formula & symmetry & system & theory & computed band gap [eV] & lab value \\
\hline
Ba3TeO4Br2 & Amm2 & - & an optimally tuned hybrid with spin-orbit coupling & 5.23 & - \\
antimony oxychloride & P2₁/m & start: r²SCAN & GW (G0W0@r2SCAN) & 4.00 & - \\
ClNa₅O₂ & I4/mcm & - & HSE06 hybrid DFT & 1.88 & - \\
anyuiite (AuPb₂) & - & - & r2SCAN meta-GGA & 0.00 & band gap 0 eV (a metal, no gap) \\
RuAsP & Pmn21 & - & HSE06 hybrid DFT & 1.03 & RuAsP (phase not stated): band gap 0.8 eV \\
Lu2Zr3O9 & P1 & - & r2SCAN meta-GGA & 4.40 & - \\
potassium oxide & Pnma & - & HSE06 hybrid DFT & 3.67 & - \\
CH₃NH₃F & R3m & - & HSE06 hybrid DFT & 8.03 & - \\
Ba2MgMoN4 & P21 & - & r2SCAN meta-GGA & 2.94 & - \\
Cl₆Cs₂SbTl & Fm3̄m & - & HSE06 hybrid DFT & 2.25 & - \\
Ca₂Hg₂Te & R3̄m & - & r2SCAN meta-GGA & 0.00 & - \\
(C₄H₅O₂N₃)(NH₃) & P1 & - & HSE06+D3 & 3.69 & - \\
silver zinc pyrophosphate & P4₂/mnm & - & HSE06 hybrid DFT & 4.04 & - \\
Al₂Be₂S₅ & C2 & - & r2SCAN meta-GGA & 3.34 & - \\
SrSiH & Cmcm & - & r2SCAN meta-GGA & 0.00 & - \\
Li₄N₆Si₂Sr₃ & C2/m & - & r2SCAN+rVV10 & 2.31 & - \\